Relaxed structures from a DFT study of W on Hf's site near the interface of amorphous HfO2 on monolayer WS2

They can include metastable forms and reference structures, such as a clean host or a free molecule. Learned potentials proposed many of the starting structures, and made any amorphous part.

A periodic cell (H8Hf46O96S32W16), relaxed in r2SCAN+rVV10:
198
Lattice="12.6808 0 0 0 10.9819 0 0 0 19.6542" pbc="T T T"
S 1.553 1.452 1.522
S 4.688 1.459 1.54
S 7.842 1.451 1.488
S 11.058 1.451 1.49
S 6.265 4.196 1.525
S 9.46 4.174 1.494
S 12.651 4.181 1.504
S 1.553 6.935 1.517
S 7.847 6.932 1.495
S 11.054 6.916 1.466
S 3.137 9.698 1.524
S 6.273 9.696 1.535
S 9.466 9.69 1.479
S 12.664 9.69 1.471
S 3.123 4.2 1.56
S 4.682 6.96 1.566
W 9.45 0.536 3.028
W 9.452 6.019 3.035
W 11.07 8.758 3.015
W 3.114 0.534 3.106
W 6.282 0.539 3.091
W 12.637 0.526 3.06
W 1.535 3.273 3.102
W 4.703 3.282 3.113
W 7.868 3.281 3.058
W 11.048 3.278 3.063
W 3.117 6.028 3.118
W 6.285 6.027 3.092
W 12.635 6.017 3.058
W 1.545 8.77 3.068
W 4.703 8.781 3.111
W 7.873 8.765 3.055
S 11.015 1.431 4.598
S 7.885 1.456 4.623
S 9.459 4.2 4.617
S 12.618 4.199 4.641
S 7.891 6.943 4.625
S 11.029 6.93 4.583
S 9.489 9.666 4.562
S 12.634 9.675 4.594
S 1.511 1.438 4.66
S 4.701 1.449 4.672
S 3.113 4.196 4.683
S 6.306 4.198 4.655
S 1.517 6.945 4.652
S 4.713 6.946 4.676
S 3.108 9.681 4.666
S 6.31 9.687 4.66
H 8.743 9.937 6.719
H 11.307 8.29 6.84
H 8.78 3.422 7.121
O 12.159 8.011 7.193
O 11.628 10.637 7.232
O 11.658 2.524 7.294
H 6.097 5.511 7.343
O 8.792 10.672 7.339
Hf 10.387 1.09 7.48
O 3.588 6.21 7.488
O 6.731 6.233 7.486
O 2.143 2.753 7.572
O 1.896 10.58 7.636
O 5.172 3.763 7.795
O 8.715 2.818 7.88
O 4.272 9.264 7.881
O 1.209 5.008 8.019
O 4.954 1.056 8.112
Hf 3.335 4.385 8.281
Hf 0.32 9.722 8.311
Hf 12.537 6.34 8.364
Hf 2.909 1.112 8.531
O 11.258 4.825 8.498
Hf 0.289 3.175 8.595
O 7.369 8.853 8.557
Hf 5.829 10.219 8.575
Hf 6.534 2.635 8.672
Hf 3.453 7.694 8.707
O 1.346 7.828 8.852
O 7.284 0.707 9.25
Hf 7.16 6.829 9.292
O 10.218 0.675 9.393
O 0.777 1.318 9.38
O 9.171 6.346 9.358
Hf 8.912 9.95 9.444
O 7.373 4.464 9.544
O 10.511 8.795 9.471
Hf 9.585 4.348 9.669
O 5.232 7.458 9.672
O 3.269 2.869 9.825
O 3.454 5.465 10.125
O 2.969 0.115 10.302
O 12.271 6.565 10.334
O 0.419 9.743 10.344
O 11.181 3.097 10.435
O 5.91 2.535 10.542
O 0.863 3.881 10.468
O 5.583 10.312 10.527
O 8.62 2.841 10.944
Hf 10.161 7.363 10.929
O 3.046 8.121 10.858
O 8.347 8.436 10.898
Hf 1.063 0.557 11.237
Hf 0.907 7.955 11.178
Hf 10.167 1.553 11.261
O 6.612 6.138 11.288
O 8.639 10.924 11.296
Hf 6.702 0.859 11.408
O 10.286 5.309 11.361
Hf 2.712 3.9 11.451
Hf 4.626 6.598 11.466
Hf 6.851 4.098 11.597
Hf 3.894 9.987 11.72
Hf 12.211 4.702 11.755
O 1.436 5.598 12.05
O 11.621 8.181 12.115
O 11.916 0.744 12.172
O 1.847 2.125 12.292
O 4.829 4.458 12.251
O 5.193 8.477 12.443
O 2.019 10.212 12.516
O 4.78 0.548 12.686
Hf 8.207 9.25 12.788
O 6.821 2.383 12.996
O 9.258 7.355 13.029
O 8.192 4.633 13.087
O 1.399 7.902 13.093
O 7.103 10.81 13.241
O 9.729 1.688 13.261
O 12.283 3.537 13.388
O 3.696 6.549 13.373
O 9.927 9.808 13.475
O 2.702 4.043 13.663
O 12.111 6.108 13.711
Hf 11.102 0.368 14.123
Hf 1.712 6.079 14.062
Hf 11.02 7.93 14.062
Hf 1.311 2.56 14.228
Hf 8.475 2.964 14.288
O 5.971 5.986 14.279
Hf 5.816 0.863 14.418
Hf 8.02 6.25 14.42
Hf 5.035 7.839 14.357
O 7.184 8.303 14.442
Hf 1.545 9.444 14.428
Hf 4.546 4.529 14.474
O 12.192 9.608 14.549
O 1.727 0.515 14.745
O 3.49 9.075 14.884
O 4.676 2.474 15.064
Hf 11.497 4.743 15.238
O 9.951 6.145 15.191
O 12.402 1.708 15.372
O 0.867 4.522 15.379
O 1.265 7.53 15.444
O 7.413 1.741 15.514
O 10.13 3.217 15.477
O 7.766 4.49 15.533
O 3.276 5.675 15.623
O 5.633 10.243 15.611
O 10.114 0.517 15.813
O 9.911 8.684 15.881
O 2.224 2.578 16.168
O 5.188 7.781 16.413
O 11.935 6.469 16.524
O 7.805 6.902 16.511
O 5.241 4.434 16.618
Hf 7.024 8.858 16.625
O 1.586 9.639 16.724
Hf 1.244 0.686 16.777
Hf 3.827 9.468 16.897
Hf 11.168 2.041 17.062
Hf 4.195 2.453 17.085
Hf 10.114 7.087 17.137
O 8.021 10.499 17.143
O 11.761 4.027 17.212
O 3.306 0.505 17.33
Hf 1.17 3.96 17.35
Hf 7.16 5.029 17.344
Hf 0.764 7.69 17.324
O 12.009 0.093 17.436
Hf 10.203 10.153 17.362
Hf 7.696 1.524 17.485
Hf 3.736 5.932 17.529
O 5.758 1.533 17.907
O 3.008 7.867 17.863
O 1.564 5.882 17.959
O 11.541 8.445 17.974
O 0.502 2.177 18.059
O 3.206 3.942 18.116
O 9.685 1.227 18.21
O 7.797 3.396 18.151
O 5.592 9.482 18.156
O 9.119 5.632 18.259
O 8.877 8.498 18.267
O 5.636 6.026 18.544
H 5.763 10.381 18.482
H 9.508 4.843 18.656
H 5.802 6.802 19.091
H 8.758 8.319 19.205

A periodic cell (H16Hf91O192S64W33, charge +2), relaxed in HSE06+D3(BJ):
396
Lattice="12.6809 10.9819 0 -12.6808 10.9819 0 0 0 19.6542" pbc="T T T"
S -3.397 4.136 1.525
S -0.221 4.136 1.534
S -5.008 6.894 1.509
S -1.814 6.879 1.495
S 1.359 6.892 1.523
S 7.675 6.892 1.505
S -9.734 9.662 1.534
S -6.593 9.655 1.54
S -3.407 9.658 1.52
S -0.214 9.656 1.491
S 2.945 9.659 1.524
S 6.092 9.656 1.536
S 9.28 9.656 1.505
S -8.177 12.398 1.548
S -5.011 12.394 1.513
S -1.812 12.399 1.53
S 1.358 12.395 1.535
S 4.505 12.398 1.54
S 7.671 12.393 1.509
S 10.879 12.395 1.54
S -6.594 15.129 1.531
S -3.401 15.122 1.52
S -0.22 15.127 1.525
S 6.088 15.133 1.531
S -1.81 17.863 1.492
S 1.363 17.875 1.526
S -0.209 20.639 1.498
S 1.358 1.408 1.55
S 2.929 4.146 1.566
S 4.5 6.909 1.554
S 2.932 15.134 1.563
S 4.497 17.898 1.562
W -1.799 8.721 3.029
W -3.41 16.967 3.047
W -1.801 19.702 3.028
W -0.225 0.48 3.088
W -1.817 3.243 3.089
W 1.347 3.231 3.113
W -6.58 5.987 3.08
W -3.415 5.981 3.051
W -0.231 5.978 3.064
W 2.93 5.983 3.099
W 6.102 5.983 3.077
W -8.165 8.74 3.1
W -5.003 8.722 3.058
W 1.355 8.729 3.059
W 4.518 8.739 3.088
W 7.683 8.724 3.051
W -9.751 11.476 3.107
W -6.583 11.48 3.087
W -3.419 11.485 3.057
W -0.228 11.468 3.071
W 2.929 11.477 3.094
W 6.097 11.478 3.082
W 9.262 11.477 3.05
W -8.161 14.222 3.105
W -4.997 14.223 3.066
W -1.814 14.231 3.078
W 1.348 14.216 3.102
W 4.518 14.221 3.099
W 7.683 14.222 3.065
W -0.23 16.963 3.066
W 2.933 16.966 3.103
W 1.359 19.708 3.064
S -3.417 4.163 4.621
S -0.24 4.168 4.641
S -4.986 6.903 4.612
S -1.834 6.895 4.584
S 1.343 6.906 4.627
S 4.527 6.905 4.635
S 7.697 6.905 4.608
S -9.757 9.637 4.648
S -6.565 9.646 4.642
S -3.394 9.62 4.557
S -0.227 9.631 4.585
S 2.926 9.638 4.632
S 6.118 9.643 4.631
S 9.287 9.618 4.559
S -4.993 12.4 4.623
S -1.84 12.386 4.609
S 1.335 12.378 4.641
S 4.519 12.387 4.646
S 7.687 12.394 4.617
S 10.83 12.37 4.61
S -6.564 15.144 4.635
S -3.41 15.15 4.613
S 6.114 15.142 4.63
S -0.238 15.151 4.634
S -1.831 17.883 4.587
S 1.344 17.885 4.632
S 4.527 17.887 4.643
S -0.228 20.594 4.594
S 1.339 1.395 4.66
S 2.936 4.16 4.664
S -8.16 12.391 4.653
S 2.938 15.137 4.657
H -3.803 10.12 6.603
H -1.312 8.076 6.675
H 8.843 9.969 6.735
H -3.631 14.554 7.113
H -1.444 18.397 7.052
H -3.812 3.379 7.152
O -0.541 7.918 7.223
O 11.77 10.579 7.221
O -0.828 10.748 7.217
O -0.851 2.479 7.269
H 5.646 6.278 7.335
O -3.614 10.716 7.332
O 8.983 10.681 7.362
O 2.583 13.241 7.406
O -0.722 13.566 7.42
H 6.281 16.499 7.355
O -0.554 18.509 7.395
O -5.807 6.255 7.537
Hf 10.554 12.056 7.47
Hf -2.063 12.184 7.471
O 3.752 17.118 7.511
O 2.147 2.573 7.631
O 6.576 6.321 7.59
O 3.588 6.43 7.741
O 1.501 15.664 7.684
O -8.37 9.171 7.832
O -7.535 14.685 7.834
O 5.394 14.692 7.794
O 4.325 9.749 7.861
O 1.978 9.858 7.915
O -10.868 10.678 7.928
O 8.843 13.783 7.928
O -3.757 13.99 7.891
O 1.27 4.915 8.026
O -8.3 11.815 8.082
Hf 3.556 15.281 8.217
O 5.199 12.025 8.324
Hf 3.382 4.468 8.367
Hf -0.113 6.264 8.371
Hf 3.158 11.554 8.377
O -1.604 16.063 8.386
Hf -0.056 20.302 8.407
O -1.38 4.738 8.491
O -5.286 8.962 8.542
Hf 0.104 9.598 8.496
Hf 0.903 13.816 8.469
Hf 3.27 8.152 8.62
O 7.54 8.916 8.595
Hf -6.89 10.235 8.567
W -9.99 12.062 8.617
Hf 0.171 16.868 8.601
Hf 0.266 3.195 8.707
Hf 6.658 13.528 8.719
Hf -5.957 13.895 8.666
Hf 3.53 18.612 8.7
Hf 5.969 10.141 8.907
O -5.603 11.871 8.889
O 1.413 18.68 8.876
O 1.231 7.681 9.004
O -3.403 6.342 9.329
Hf -5.425 6.884 9.326
Hf 7.164 6.952 9.322
Hf -3.615 9.923 9.318
O 7.493 11.606 9.331
O 0.935 11.943 9.256
O -1.991 8.815 9.43
O -2.333 11.661 9.357
O 10.386 11.703 9.41
O -3.551 17.49 9.421
O -1.918 19.875 9.398
Hf 9.067 10.036 9.463
O 0.816 1.433 9.559
O 5.24 7.992 9.594
O 7.5 15.448 9.623
Hf -3.019 15.481 9.613
O -5.192 15.557 9.609
Hf -3.055 4.333 9.675
O -7.353 7.521 9.685
O 2.928 13.968 9.738
O 3.173 2.881 9.81
O 0.547 15.211 9.966
O 3.618 16.42 10.111
O 3.578 5.388 10.217
O -0.488 6.486 10.343
O 3.149 11.107 10.333
O -9.707 11.223 10.327
O 0.469 20.762 10.294
O -6.789 13.637 10.448
O -1.449 3.122 10.466
O 0.453 9.671 10.494
O -7.066 10.487 10.509
O -0.313 17.622 10.473
O 0.88 3.956 10.553
O 5.998 13.525 10.585
O -1.661 14.191 10.624
O 3.009 8.194 10.742
O -4.235 8.407 10.803
O 5.796 10.513 10.838
O -4.258 13.548 10.836
O 3.123 19.092 10.836
Hf -2.467 7.303 10.945
O 8.527 8.559 10.919
O 8.626 13.694 10.995
Hf -2.381 18.401 10.956
O -4.018 10.886 11.101
O 6.418 6.22 11.164
Hf 0.902 7.827 11.223
Hf 1.144 11.481 11.239
Hf -2.49 12.525 11.226
Hf 1.004 19.053 11.203
O -5.997 6.171 11.295
Hf 4.504 6.857 11.347
Hf -11.595 11.527 11.34
Hf -5.764 12.032 11.264
Hf 10.303 12.539 11.334
O -2.422 5.272 11.403
O 8.882 10.953 11.369
O -2.351 16.409 11.356
Hf 2.744 3.912 11.504
Hf 7.067 12.002 11.494
Hf 2.931 14.904 11.512
Hf 4.705 17.618 11.462
Hf -5.934 15.143 11.619
Hf 6.922 15.12 11.639
Hf -8.691 10.013 11.707
Hf -0.463 15.674 11.717
Hf -0.466 4.729 11.828
Hf 4.029 10.184 11.913
O 1.435 5.689 12.054
O -1.024 8.124 12.118
O -0.719 11.749 12.113
O 1.543 16.301 12.06
O 1.753 13.245 12.158
O 4.901 15.44 12.241
O -1.02 19.301 12.166
O -0.708 0.721 12.261
O 1.884 2.125 12.331
O 4.844 4.279 12.359
O -7.428 8.509 12.415
O -10.671 10.054 12.423
O 5.13 8.547 12.496
O 2.104 10.312 12.567
Hf -4.472 9.267 12.693
Hf 8.283 9.278 12.832
O -8.147 11.448 12.892
O -5.873 13.362 12.946
O -3.394 7.379 12.998
O -5.621 10.843 13.02
O 4.631 11.648 13.012
O -4.504 15.625 13.012
O -3.381 18.366 13.029
O -4.426 4.653 13.129
O 1.504 7.961 13.1
O 6.893 13.423 13.076
O 1.458 18.778 13.082
O 3.728 6.531 13.234
O 7.154 10.865 13.247
O -2.969 12.653 13.198
O 9.819 12.708 13.32
O -0.353 3.551 13.433
O -2.767 9.841 13.406
O -0.403 14.521 13.381
O 3.769 17.533 13.359
O 9.955 9.817 13.594
O -0.54 17.08 13.612
O 2.674 4.087 13.688
O 2.872 14.925 13.718
O -0.52 6.125 13.757
Hf 1.743 6.127 14.077
Hf -1.654 7.969 14.057
Hf -1.552 11.38 14.073
Hf 1.814 17.01 14.055
Hf -1.611 18.895 14.1
O 5.997 5.95 14.246
Hf 11.152 11.33 14.213
Hf 1.341 13.568 14.194
Hf 1.324 2.565 14.257
O -6.648 6.02 14.271
Hf -7.581 7.879 14.347
Hf -6.845 11.836 14.332
Hf -4.188 13.964 14.253
Hf -4.603 6.291 14.442
Hf 5.02 7.754 14.369
O -5.436 8.333 14.391
O 7.174 8.296 14.4
O -0.461 9.654 14.45
Hf 8.566 13.993 14.374
Hf -4.64 17.246 14.401
Hf 1.591 20.369 14.411
Hf 4.567 4.498 14.453
Hf 1.581 9.487 14.453
Hf 5.91 11.884 14.509
Hf 4.653 15.516 14.57
O -0.439 20.55 14.608
O -10.992 11.454 14.698
O 1.746 11.539 14.746
O -9.141 9.089 14.866
O 3.53 9.07 14.898
O -7.957 13.448 15.064
Hf -1.145 15.729 15.137
O -2.659 6.213 15.203
O 4.815 13.5 15.2
O -2.718 17.107 15.151
Hf -1.121 4.789 15.335
O -0.246 12.73 15.338
O 0.916 15.499 15.31
O -0.247 1.71 15.418
O 0.923 4.55 15.433
O 1.208 7.57 15.441
O -2.526 14.213 15.401
O 1.394 18.479 15.419
O -2.479 3.264 15.546
O 3.381 5.835 15.543
O -6.951 10.219 15.526
O -5.22 12.723 15.457
O -4.897 15.476 15.489
O -4.863 4.551 15.57
O 7.524 12.767 15.598
O 3.327 16.641 15.63
O 5.695 10.29 15.688
O -2.505 11.522 15.771
O -2.654 8.72 15.864
O 9.905 8.682 15.916
O 10.153 11.509 15.875
O 2.252 2.551 16.159
O 2.266 13.576 16.166
O -0.722 17.568 16.326
O -7.454 7.802 16.392
O 5.24 7.808 16.402
O 7.83 6.902 16.472
O -4.819 6.973 16.518
Hf -5.633 8.918 16.604
Hf 7.062 8.877 16.63
O -7.431 15.436 16.588
O -0.707 6.423 16.659
O -11.058 9.612 16.695
O 1.631 9.677 16.704
O 5.295 15.507 16.668
Hf -11.41 11.638 16.76
Hf 1.286 11.713 16.773
Hf -8.827 9.445 16.886
Hf 3.882 9.491 16.898
Hf -1.474 13.075 17.01
Hf -1.453 2.027 17.128
O -4.595 10.519 17.112
Hf -8.447 13.403 17.067
O -0.886 15.078 17.121
Hf -2.541 18.049 17.116
Hf -2.505 7.148 17.168
O 8.057 10.511 17.209
Hf 4.228 13.432 17.157
O -0.848 3.996 17.282
Hf 0.822 7.704 17.344
Hf -2.411 10.204 17.335
O -9.345 11.466 17.291
Hf 1.205 14.971 17.307
Hf -5.509 16.02 17.31
Hf 0.784 18.673 17.277
Hf 1.225 3.935 17.385
Hf -5.459 5.089 17.39
Hf 10.221 10.139 17.403
O -0.625 11.136 17.416
O 3.338 11.513 17.358
Hf -4.945 12.523 17.432
Hf 3.775 5.943 17.501
O 12.045 11.044 17.462
Hf 3.783 16.926 17.548
Hf 7.743 12.53 17.574
O 3.041 7.887 17.834
O 1.651 5.877 17.939
O -6.881 12.482 17.867
O 1.561 16.887 17.919
O 3.053 18.852 17.869
O -1.051 8.499 17.959
O 5.8 12.554 17.977
O 0.507 13.223 18.026
O -1.116 19.363 17.985
O 0.572 2.131 18.069
O 3.258 3.934 18.077
O -7.056 9.566 18.103
O -2.959 12.26 18.149
O -4.895 14.385 18.112
O 3.226 14.961 18.121
O 5.638 9.443 18.175
O 7.837 14.422 18.174
O -3.559 16.607 18.238
O -3.505 5.678 18.27
O 8.908 8.465 18.266
O -3.681 8.567 18.285
O 9.731 12.212 18.264
H -6.921 10.492 18.363
O 5.657 6.024 18.531
H 5.826 10.313 18.546
O -7.004 6.075 18.571
H -3.115 4.901 18.677
H -3.201 15.827 18.666
H 5.833 6.766 19.113
H -6.849 6.789 19.192
H 8.777 8.294 19.199
H -3.758 8.501 19.238

A periodic cell (H16Hf91O192S64W33, charge +1, net moment 1 μB), relaxed in HSE06+D3(BJ):
396
Lattice="12.6809 10.9819 0 -12.6808 10.9819 0 0 0 19.6542" pbc="T T T"
S 1.318 1.387 1.54
S -3.423 4.117 1.541
S -0.259 4.122 1.536
S 2.9 4.131 1.547
S -5.029 6.874 1.512
S -1.842 6.862 1.502
S 1.329 6.874 1.52
S 7.656 6.888 1.518
S -9.769 9.636 1.529
S -6.617 9.63 1.535
S -3.431 9.64 1.519
S -0.243 9.632 1.492
S 2.921 9.64 1.527
S -8.203 12.373 1.528
S -5.03 12.373 1.506
S -1.838 12.381 1.534
S 1.329 12.374 1.53
S 4.487 12.377 1.546
S 7.657 12.371 1.542
S -6.613 15.117 1.518
S -3.421 15.11 1.524
S -0.25 15.111 1.53
S 6.069 15.11 1.537
S -1.841 17.857 1.513
S 1.33 17.861 1.529
S -0.252 20.621 1.517
S 4.476 6.899 1.55
S 6.073 9.639 1.554
S 9.249 9.654 1.556
S 10.838 12.377 1.569
S 2.905 15.113 1.56
S 4.472 17.875 1.555
W -1.83 8.704 3.035
W -0.257 0.466 3.098
W -1.84 3.23 3.107
W 1.322 3.216 3.098
W -6.607 5.968 3.079
W -3.438 5.967 3.06
W -0.257 5.964 3.07
W 2.906 5.965 3.087
W 6.075 5.967 3.071
W -8.192 8.72 3.093
W -5.028 8.706 3.058
W 1.329 8.709 3.059
W 4.49 8.72 3.096
W 7.652 8.707 3.082
W -0.257 11.445 3.069
W -9.778 11.459 3.09
W -6.608 11.459 3.073
W -3.444 11.465 3.059
W 2.901 11.46 3.093
W 6.071 11.462 3.101
W 9.239 11.47 3.106
W -8.186 14.201 3.08
W -5.022 14.204 3.058
W -1.841 14.21 3.085
W 1.32 14.195 3.1
W 4.493 14.202 3.1
W 7.658 14.205 3.085
W -3.439 16.948 3.061
W -0.257 16.946 3.073
W 2.905 16.949 3.098
W -1.831 19.688 3.062
W 1.326 19.692 3.072
S 1.316 1.382 4.637
S 2.921 4.135 4.641
S -3.44 4.155 4.634
S -0.252 4.155 4.646
S -5.017 6.889 4.615
S -1.857 6.887 4.593
S 1.325 6.886 4.625
S 4.499 6.879 4.633
S 7.662 6.875 4.621
S -9.781 9.625 4.638
S -6.592 9.629 4.632
S -3.425 9.605 4.567
S -0.255 9.604 4.592
S 2.894 9.622 4.635
S 9.254 9.599 4.601
S -8.182 12.372 4.631
S -5.025 12.379 4.615
S -1.863 12.359 4.617
S 1.3 12.354 4.63
S -6.595 15.12 4.617
S -3.442 15.122 4.619
S -0.263 15.13 4.637
S 6.082 15.13 4.636
S -1.858 17.857 4.604
S 1.321 17.867 4.635
S 4.499 17.868 4.64
S -0.252 20.584 4.618
S 6.079 9.624 4.652
S 4.483 12.372 4.652
S 7.649 12.385 4.652
S 10.832 12.372 4.66
S 2.912 15.119 4.654
H -3.761 10.136 6.681
H 9.104 10.14 6.704
H -1.363 7.314 6.967
H -1.388 18.347 6.966
H -3.436 3.394 7.135
O -10.1 12.672 7.232
O 2.416 12.939 7.196
H -3.691 14.37 7.166
O -0.795 10.61 7.296
O -0.634 13.524 7.335
O -0.505 7.424 7.386
O 11.99 10.641 7.376
O -3.557 10.782 7.36
O 9.243 10.786 7.401
O -0.537 18.438 7.403
Hf -1.957 12.137 7.541
H -6.318 16.38 7.453
H 6.307 16.396 7.471
O -0.397 2.469 7.612
O -5.981 6.291 7.596
O 6.696 6.293 7.607
O 3.637 6.66 7.61
O -8.344 9.736 7.618
Hf 10.821 12.187 7.633
O 1.568 15.712 7.624
O 3.612 17.628 7.65
O 1.721 4.617 7.674
O 4.284 9.783 7.838
O -7.332 14.837 7.786
O 5.31 14.861 7.773
O -3.747 13.797 7.943
O 9.188 13.798 7.909
O -10.754 9.739 8.039
O 1.88 9.73 7.996
W -9.504 11.278 8.183
Hf 3.582 15.729 8.227
Hf 3.699 4.818 8.317
O -1.628 4.98 8.335
Hf 3.053 11.468 8.329
O -7.623 12.04 8.282
O 5.113 12.058 8.279
Hf 1.038 13.796 8.327
Hf -0.06 9.219 8.426
O -1.623 15.914 8.409
Hf 1.287 2.78 8.549
O -5.216 9.031 8.505
O 7.562 8.996 8.489
Hf -0.048 20.191 8.491
Hf 0.156 5.733 8.574
Hf 0.118 16.777 8.596
Hf -9.391 8.207 8.744
Hf 3.241 8.222 8.668
Hf -6.094 13.57 8.717
Hf 6.501 13.551 8.691
Hf 5.958 10.21 8.851
Hf -6.825 10.217 8.97
O 1.315 7.44 9.083
O 1.307 18.47 9.101
O 7.471 11.676 9.245
Hf -5.503 7.112 9.265
Hf 7.211 7.076 9.287
O -5.274 11.663 9.254
O 1.023 12.076 9.316
O -3.607 6.395 9.412
O -2.02 8.834 9.389
Hf -3.637 10.066 9.405
Hf 9.094 10.062 9.426
O -2.256 11.701 9.439
O -3.58 17.374 9.442
O -1.979 19.813 9.436
O 10.499 11.675 9.511
O -11.052 11.964 9.479
O 2.988 14.139 9.507
O 7.511 15.241 9.548
O 3.1 3.269 9.61
Hf -3.06 4.397 9.575
O -7.428 8.043 9.631
O 5.3 8.091 9.593
O -5.224 15.329 9.589
Hf -3.085 15.351 9.636
O -8.936 10.435 9.908
O 0.614 4.155 9.958
O 0.717 15.208 10.022
O 3.616 16.511 10.104
O 3.698 5.611 10.197
O 3.138 11.135 10.332
O -0.492 6.485 10.412
O 0.44 9.636 10.374
O -0.523 17.49 10.445
O 0.484 20.638 10.429
O -1.604 3.18 10.622
O -6.742 13.499 10.576
O 5.887 13.517 10.558
O -1.549 14.169 10.597
O 3.061 8.291 10.795
O -4.236 8.519 10.831
O 5.778 10.547 10.783
Hf -2.489 7.337 10.912
O 8.441 8.523 10.861
O 3.054 19.063 10.908
O -6.148 6.175 11.037
O -6.604 10.382 10.96
O -4.121 13.631 11.04
Hf -2.484 18.311 10.967
O 6.503 6.222 11.095
O 8.503 13.588 11.116
Hf 0.882 7.861 11.192
Hf 1.139 11.458 11.201
Hf 0.906 18.798 11.23
Hf 4.637 6.996 11.34
O -3.81 10.927 11.314
O 8.825 10.919 11.329
Hf -11.577 11.434 11.347
Hf -2.376 12.538 11.33
Hf 2.745 14.974 11.327
O -2.438 5.335 11.375
Hf 10.238 12.554 11.37
O -2.451 16.301 11.414
Hf 4.607 17.71 11.41
Hf 2.942 4.03 11.483
Hf 7.037 12.044 11.475
Hf -5.569 12.056 11.513
Hf -5.844 15.143 11.596
Hf 6.842 15.131 11.551
Hf -0.515 4.662 11.667
Hf -0.52 15.651 11.672
Hf -8.477 9.986 11.815
Hf 4.021 10.191 11.871
O 1.493 5.463 11.97
O 1.467 16.542 11.977
O 1.814 2.284 12.103
O -1.05 8.194 12.108
O 1.738 13.264 12.08
O -1.051 19.198 12.139
O -0.665 0.754 12.23
O -0.663 11.716 12.204
O 4.826 15.451 12.183
O 4.875 4.28 12.3
O -10.441 10.301 12.447
O -7.372 8.44 12.5
O 5.236 8.617 12.521
O 2.08 10.255 12.525
Hf -4.451 9.295 12.752
Hf 8.253 9.302 12.784
O -7.971 11.521 12.924
O -3.431 7.398 12.986
O 4.594 11.636 13.01
O -3.412 18.387 13.017
O -4.506 4.685 13.051
O 1.504 7.891 13.055
O -5.831 13.457 13.081
O 6.794 13.455 13.075
O -4.498 15.678 13.073
O 1.496 18.923 13.091
O 3.761 6.563 13.17
O 7.15 10.898 13.227
O -5.402 10.942 13.315
O -2.872 12.697 13.308
O 3.737 17.535 13.285
O -0.368 3.575 13.379
O 9.807 12.678 13.351
O -0.373 14.581 13.384
O -2.731 9.807 13.498
O 9.951 9.832 13.54
O 2.75 15.018 13.611
O 2.777 4.049 13.684
O -0.492 6.142 13.675
O -0.489 17.15 13.702
Hf 1.778 6.088 14.014
Hf -1.65 7.95 14.042
Hf 1.766 17.072 14.037
Hf -1.528 11.334 14.146
Hf 1.325 13.58 14.15
Hf -1.622 18.944 14.077
Hf 1.33 2.616 14.163
O -6.66 5.952 14.219
O 6.025 5.976 14.226
Hf 11.164 11.346 14.198
Hf -4.141 14.017 14.316
Hf 8.526 14.02 14.303
Hf -4.619 6.293 14.416
Hf -7.618 7.755 14.4
Hf 5.024 7.768 14.367
O -5.484 8.321 14.43
O 7.189 8.332 14.424
Hf 1.595 9.456 14.405
Hf 4.591 15.485 14.421
Hf -4.618 17.289 14.438
Hf 1.643 20.452 14.415
Hf 4.641 4.494 14.47
O -0.441 9.585 14.532
Hf -6.779 11.874 14.464
Hf 5.886 11.901 14.474
O -0.404 20.592 14.526
O -10.969 11.541 14.652
O 1.715 11.529 14.687
O -9.089 9.111 14.854
O 3.548 9.1 14.862
O -2.671 6.207 15.142
O -7.913 13.485 15.125
O 4.763 13.516 15.123
Hf -1.117 4.797 15.211
Hf -1.114 15.782 15.215
O -2.668 17.195 15.172
O 0.94 4.562 15.34
O -0.241 12.744 15.347
O 0.939 15.54 15.336
O -0.234 1.763 15.369
O 1.338 7.538 15.401
O 1.379 18.536 15.416
O -2.492 3.289 15.474
O -4.842 4.548 15.534
O 3.427 5.831 15.496
O -2.487 14.272 15.478
O -4.844 15.545 15.549
O 3.388 16.728 15.545
O -5.172 12.811 15.571
O 7.52 12.783 15.551
O -6.966 10.293 15.681
O 5.695 10.301 15.673
O -2.503 11.53 15.821
O -2.739 8.726 15.895
O 10.005 8.732 15.917
O 10.176 11.533 15.857
O 2.265 2.601 16.118
O 2.27 13.589 16.112
O -7.425 7.801 16.418
O 5.226 7.809 16.397
O -0.698 6.516 16.486
O -4.824 6.942 16.502
O 7.853 6.977 16.521
O -0.668 17.51 16.482
Hf -5.588 8.912 16.627
Hf 7.044 8.923 16.612
O -11.012 9.689 16.643
O -7.387 15.496 16.601
O 5.296 15.491 16.618
O 1.637 9.678 16.659
Hf -11.386 11.719 16.727
Hf 1.289 11.715 16.727
Hf -8.771 9.515 16.879
Hf 3.875 9.518 16.872
Hf -1.448 13.076 17.045
Hf -1.45 2.092 17.066
Hf -2.51 7.131 17.131
Hf -8.436 13.454 17.105
Hf 4.242 13.463 17.101
O -0.842 4.072 17.184
O -4.599 10.548 17.189
O 8.084 10.513 17.199
O -0.84 15.062 17.181
Hf -2.472 18.117 17.153
Hf 1.234 3.989 17.313
Hf 0.823 7.727 17.274
O -9.33 11.528 17.304
O 3.342 11.527 17.306
Hf 1.238 14.972 17.309
Hf 0.856 18.708 17.29
Hf -5.472 5.072 17.351
Hf -2.421 10.199 17.366
Hf 10.28 10.189 17.405
O -0.612 11.122 17.417
O 12.086 11.118 17.426
Hf -5.469 16.076 17.362
Hf 3.8 5.999 17.467
Hf 7.758 12.539 17.519
Hf -4.931 12.563 17.532
Hf 3.811 16.952 17.492
O 3.047 7.92 17.827
O 3.069 18.898 17.825
O 1.639 5.923 17.874
O -6.879 12.566 17.936
O 5.809 12.558 17.908
O 1.649 16.899 17.899
O 0.57 2.213 18.03
O -1.076 8.474 17.951
O 0.564 13.2 18.018
O -1.018 19.45 17.976
O 3.257 4.003 18.055
O 3.256 14.968 18.082
O -7.025 9.485 18.164
O 5.627 9.481 18.161
O -2.931 12.281 18.199
O 9.756 12.256 18.224
O -4.866 14.442 18.178
O 7.84 14.417 18.152
O -3.5 16.653 18.243
O -3.507 5.67 18.25
O -3.725 8.529 18.27
O 9.05 8.534 18.326
O 5.66 6.077 18.541
H -6.847 10.369 18.51
H 5.805 10.361 18.514
O 5.679 17.039 18.558
H -3.129 4.892 18.666
H -3.131 15.869 18.657
H -6.838 6.802 19.14
H 5.818 6.825 19.12
H -3.843 8.414 19.214
H 8.975 8.39 19.27
